Computed values

According to SevenNet-0 (machine-learned potential), BaPt2Zn2 (#139) has a compression modulus of 83 GPa. According to LDA, SrCaMo2O8 (#82) has a compression modulus of 88 GPa. According to GGA-PBEsol, Li5Pd (#189) has a compression modulus of 28 GPa. According to GGA-PBEsol, Ti2Pb (#63) has a compression modulus of 112 GPa. According to GGA-PBEsol, Pb4SeS3 (Pm-3m) has a compression modulus of 58 GPa. At the PET-OMat-S+D3(BJ) (machine-learned potential) level, ScTi2TaO8 (#119) shows a compression modulus of 199 GPa. At the SG4 level, Mg3Au2In (#123) shows a compression modulus of 70 GPa. According to PET-OMat-S+D3(BJ) (machine-learned potential), ordered Rb0.5Li2.5Bi (#156) has a compression modulus of 18 GPa. At the HSE level, ZrPt2Cu (#139) shows a compression modulus of 205 GPa. At the PET-MAD-S 1.6 (machine-learned potential) level, TiTa2Si2C5 (#156) shows a compression modulus of 199 GPa. According to HSE, HfTa2C3 (#71) has a compression modulus of 318 GPa. According to GGA-PBEsol, Ti2PtIn (P4/mmm) has a compression modulus of 156 GPa. According to GGA-PBEsol, TaNb3Pt (#65) has a compression modulus of 209 GPa. At the SevenNet-l3i5+D3(BJ) (machine-learned potential) level, Be2Zn4S2TeSe3 (#5) shows a compression modulus of 72 GPa. At the MACE-MPA-0 (machine-learned potential) level, Mg2NbPd3 (P4/mmm) shows a compression modulus of 118 GPa. At the GGA-PBEsol level, TiNbTaC3 (#44) shows a compression modulus of 311 GPa. According to GGA-PBEsol, Rb2AlH5 (#123) has a compression modulus of 21 GPa. At the PET-OMAD-S (machine-learned potential) level, CsAlH4 (#216) shows a compression modulus of 8 GPa. At the MACE-MPA-0 (machine-learned potential) level, AuCu3In2 (#38) shows a compression modulus of 96 GPa. At the PET-MAD-S 1.6 (machine-learned potential) level, CaZn2O3 (P63mc) shows a compression modulus of 113 GPa. At the PET-OMat-S+D3(BJ) (machine-learned potential) level, Na2LiAg3C6 (#155) shows a compression modulus of 30 GPa. At the GGA-PBEsol level, Cs2SnCl4I2 (#139) shows a compression modulus of 11 GPa. At the GGA-PBEsol level, TiPdAl5 (#123) shows a compression modulus of 115 GPa. At the LDA level, InAlBSb3 (#156) shows a compression modulus of 59 GPa. According to PET-MAD-S 1.6 (machine-learned potential), HfNbP (#189) has a compression modulus of 168 GPa. At the GGA-PBEsol level, Pb2CdSe3 (P-3m1) shows a compression modulus of 59 GPa. According to PET-OMAD-S (machine-learned potential), Lu6In2O (Fm-3m) has a compression modulus of 71 GPa. According to GGA-PBEsol, Cs3RbNa2As2 (P3m1) has a compression modulus of 12 GPa. At the PET-MAD-S 1.6 (machine-learned potential) level, InAl6Sb3As4 (#12) shows a compression modulus of 71 GPa. According to r²SCAN, KNaLi2Be4Sb3P (#8) has a compression modulus of 40 GPa. According to GGA-PBEsol, CsSnGaF6 (#1) has a compression modulus of 19 GPa. According to GGA-PBEsol, ScInAl2N4 (#10) has a compression modulus of 223 GPa.